Task: estimate the r2SCAN ΔSCF on r2SCAN+rVV10 geometries result for a surface C atom (bonded to 3 H, and to O of the adsorbate; 0.9 Å above the adsorbate-free surface's top heavy atom) beside reacted O2 (turned into CH3O2 (with CH3 from the slab, on Si)) on CH3-terminated α-cristobalite SiO2(101) (4.9 Si-CH3/nm²) (coverage 0.61 per nm²) (remark: its lab check passed, but had no case like this; other products may be lower).
Answer: C 1s XPS binding energy referred to the vacuum level of the surface before adsorption and calibrated to a single measured peak 291.53 eV

Q: What does PBEsol ΔSCF on r2SCAN+rVV10 geometries give for a C atom (bonded to 2 H and 2 C) of intact adsorbed EtCOOH on hydroxylated m-HfO2(-111) slab with 2.3 singly coordinated and 2.3 bridge-bonded OH groups per nm² of surface (coverage 0.76 per nm²) (remark: its lab check passed, but had no case like this; at best metastable, as a reacted form is lower)?
A: The C 1s XPS binding energy referred to the vacuum level of the surface before adsorption and calibrated to a single measured peak is 290.76 eV.